First-principles data

We ran r2SCAN on AlB2-type YB2 and found that its E_f is -0.63 eV/atom.